formula	symmetry	theory	remark	magnetic moment per atom [Bohr magnetons per atom]	experiment
Ni5Pd4	I4/mmm	r²SCAN	-	0.61	-
TiFeGe	P-62m	r²SCAN	-	0.00	-
Ti₄Ni₂O	Fd-3m	r²SCAN	-	0.45	-
Cd₂GeSiN₄	I-4	r²SCAN	-	0.00	-
PdGe₆₄	R-3m	revTPSS	-	0.00	-
Hf₆CN₂	C2/m	r²SCAN	-	0.00	-
Y2Rh2Al	Immm	r²SCAN	-	0.00	-
Ba2SnS4	P21/c	r²SCAN	-	0.00	-
Al31RhO48	R3	r²SCAN	-	0.00	-
Ag₃TaTe₄	P-43m	r²SCAN	-	0.00	-
Sc₈Sb₄S₃	C2/m	r²SCAN	-	0.00	-
Mo₃Co₃N	Fd-3m	r²SCAN	-	0.86	-
HfTa₂	P6₃/mmc	r²SCAN	-	0.00	-
Chevrel-phase TlMo₆S₈	-	r²SCAN	the magnetic order is undecided	0.07	-
Th3P4-type U3As4	I-43d	r²SCAN+rVV10	-	0.86	saturation moment per atom = 0.784 μB (Th3P4 type)
potassium tetrasilicate	P-1	HSE06	-	0.00	-
CeRhIn₄Sb	P4/mmm	r²SCAN+rVV10	-	0.00	-
Ba2Nb5O9	P4/mmm	r²SCAN	-	0.00	-
Cs8K8Pb15OsCl48	P1	r²SCAN	-	0.00	-
Ta4W	I4/m	GGA-PBEsol	-	0.00	-
Pd₃Ag₄	R-3m	r²SCAN	-	0.00	-
OsW7S16	Cm	HSE06+D3	-	0.08	-
yttrium fluorosulfide	Cmcm	r²SCAN	-	0.00	-
NbRuP	Pnma	r²SCAN+rVV10	-	0.00	-